Formula & Space group & Case & Method & Remark & Result & lab value \\
\hline
Cd4 S1 Te4 Zn1 & R3m, No. 160 & - & r2SCAN meta-GGA & - & volume 32 Å³ per atom & - \\
As2 Se1 Te2 & R-3m, No. 166 & sheet, 1 layer & HSE03 & - & calculated smallest direct gap 1.257 eV & - \\
Ge2 Hf1 Ti1 V2 & Cmcm, No. 63 & - & GGA-PBEsol & - & energy of formation -0.6 eV per atom & - \\
B2 Fe2 Hf1 & I4/mmm, No. 139 & neutral O at an interstitial site (O_i), 40-atom cell & r2SCAN meta-GGA & - & density of states within about 0.4 eV of the Fermi level 0.439 states/eV per atom; spin polarisation near the Fermi level -8.05 %; net spin moment of the cell 1.355 μB; largest spin moment on one atom 1.980 μB & - \\
At1 Cd4 Cl7 & P1, No. 1 & - & r2SCAN meta-GGA & doubtful & hole mass (harmonic mean over directions) 1.910 m_e & - \\
Ag2 Au7 In2 (110) surface & C2/m, No. 12 & 18.6 Å film & HSE06 hybrid DFT & - & work function 4.4 eV & - \\
Ta6WC7 & C2/m & - & SevenNet-0 (machine-learned potential) & without LO-TO splitting & top optical phonon 566 cm⁻¹ & - \\
Mg1 Rh2 Ta1 (100) surface & I4/mmm, No. 139 & 6.3 Å film & HSE06 hybrid DFT & - & calculated band gap 0.0 eV & - \\
In2 O6 Ti1 Zn1 & R3, No. 146 & neutral In vacancy defect (Vac_In) (site 2 of 2), 40-atom cell & r2SCAN meta-GGA & - & net spin moment of the cell 3 μB; largest spin moment on one atom 0.596 μB & - \\
Ge1 S2 & P42/nmc, No. 137 & Cr incorporated on the Ge sublattice (Cr_Ge), 1 in 8 & HSE06+D3(BJ) & doubtful: it includes the strain energy of another functional's geometry & substitution energy 0.4 eV & - \\
Se1 Te3 Zn4 & Cm, No. 8 & - & PET-OMat-S (machine-learned potential) & - & bulk modulus 45 GPa & - \\
Ga1 In2 Sb3 & P21, No. 4 & Cd incorporated on the Ga sublattice (Cd_Ga), 1 in 4 & DFT-LDA & doubtful: it includes the strain energy of another functional's geometry & substitution energy 0.6 eV & - \\
Al1 N1 Nb1 Ti1 & P-6m2, No. 187 & - & GGA-PBEsol & - & volume 13 Å³ per atom & - \\
CoNi2Zn & I4/mmm & Pt substituting for Co, 1 in 8 & r2SCAN+rVV10 & - & substitution energy -0.5 eV & - \\
As1 Hf1 P1 Zr1 & P-3m1, No. 164 & Ta incorporated on the Hf sublattice (Ta_Hf), 1 in 8 & GGA-PBEsol & - & density of states within about 0.4 eV of the Fermi level 0.260 states/eV per atom & - \\
Al2 Mg1 O6 Ti1 & R3, No. 146 & P incorporated on the O sublattice (P_O) (site 1 of 2), 1 in 24 & r2SCAN meta-GGA & - & net spin moment of the cell 1 μB; largest spin moment on one atom 0.420 μB & - \\
Cu4 Pd5 Pt1 & P2/m, No. 10 & - & HSE06 hybrid DFT & - & volume 14 Å³ per atom & - \\
ferroelectric LiNbO3 & - & Au incorporated on the Li sublattice (Au_Li), 1 in 8 & MACE-MPA-0 (machine-learned potential) & - & substitution energy 4.9 eV & - \\
Ge1 In2 O6 Zn1 & R3, No. 146 & neutral Cu at an interstitial site (Cu_i), 40-atom cell & rev-vdW-DF2 & doubtful & calculated widest gap near the Fermi level 0.512 eV & - \\
Ag5 Bi1 Mg4 (110) surface & P4/mmm, No. 123 & 9.5 Å film & r2SCAN meta-GGA & - & density of states within about 0.2 eV of the Fermi level 0.316 states/eV per atom & - \\
4H-SiC & - & Ge incorporated on the Si sublattice (Ge_Si) (site 2 of 2), 1 in 16 & GW (G₀W₀@r2SCAN) & - & calculated widest gap near the Fermi level 3.160 eV; calculated gap between filled and empty levels 3.160 eV & undoped SiC (4H, P63mc): band gap 3.23 eV (indirect) \\
Ir & I4/mmm, No. 139 & substitutional Sc dopant (Sc_Ir), 1 in 36 & HSE06 hybrid DFT & - & density of states within about 0.4 eV of the Fermi level 0.688 states/eV per atom & - \\
Ag5 Cu3 & Pmm2, No. 25 & - & HSE06 hybrid DFT & - & density of states within about 0.4 eV of the Fermi level 0.229 states/eV per atom & - \\
Hf1 S3 Se3 Zr2 & Cm, No. 8 & - & BEEF-vdW & - & energy of formation -1.5 eV per atom & - \\